DFT results

Cr1 N3 Th2 [Immm, #71] | r2SCAN meta-GGA | Cr 3d electron count per atom (filled states): 4.5 | band center ε_3d − EF of occupied Cr states: -2.49 eV | Th 6d electron count per atom (filled states): 1.8 | band center ε_6d − EF of occupied Th states: -3.69 eV | Th 5f electron count per atom (filled states): 0.6 | band center ε_5f − EF of occupied Th states: -2.85 eV
Ca1 In3 Pt4 Sr2 [P-4m2, #115] | r2SCAN meta-GGA | density of states at the Fermi level with spin-orbit coupling: 0.52 per eV per atom
CaPdPt2B [P4/mmm] | r2SCAN meta-GGA | interband ε2 averaged over 800–2500 nm: 24
Ga1 Sc2 Zn3 [Pmm2, #25] | r2SCAN meta-GGA | D(EF): 0.51 per eV per atom
Al5 Rh4 Zr1 [P4/mmm, #123] | r2SCAN meta-GGA | Re(ε) at 633 nm: -3.5 | imaginary relative permittivity (2nk) at 633 nm: 17
HoPt [Pnma] | r2SCAN meta-GGA | free-carrier plasma frequency: 4.05 eV | rms electron group velocity at EF: 5.11 ×10⁵ m/s | λ × ρ0: 16.2 ×10⁻¹⁶ Ω m² | min. plasma freq.: 3.35 eV | maximum plasma frequency: 4.51 eV | best-axis ρλ: 13.2 ×10⁻¹⁶ Ω m²
Al3 Hf2 Si2 [C2/m, #12] | r2SCAN meta-GGA | ΔHf: -0.42 eV/atom
Co1 Ni9 Sb2 [P4/mmm, #123] | r2SCAN meta-GGA | local magnetic moment on Co: 2.11 μB
Ti3Al5 [Pmmm] | r2SCAN meta-GGA | interband imaginary permittivity ε″ at 0.5 eV: 56 | interband imaginary permittivity ε″ at 0.75 eV: 40 | interband imaginary permittivity ε″ at 1 eV: 30 | interband imaginary permittivity ε″ at 1.25 eV: 30 | interband imaginary permittivity ε″ at 1.5 eV: 25 | interband imaginary permittivity ε″ at 2 eV: 20
Ir2 Ta1 W1 [Pmma, #51] | r2SCAN meta-GGA (remark: metallic, and in good metals electrons carry most of the heat) | ratio of bulk modulus to shear modulus: 2.10 | longitudinal wave velocity: 5.10 km/s | speed of sound (transverse waves): 2.75 km/s | average speed of sound: 3.07 km/s | T_Debye: 368 K | minimum lattice contribution to the thermal conductivity: 0.95 W m⁻¹ K⁻¹
Au2 Ba8 Pd1 [C2/m, #12] | r2SCAN meta-GGA | electric field gradient Vzz at Pd: -8.58 ×10²¹ V/m² | asymmetry parameter of the electric field gradient at Pd: 0.59 | Pd quadrupolar coupling magnitude: 137 MHz | highest Pd NQR frequency: 38.8 MHz
Ti4AuGaC2 [P-6m2] | r2SCAN meta-GGA | logarithmic volume derivative of the magnetic moment: 3.31 | bulk modulus (K): 159 GPa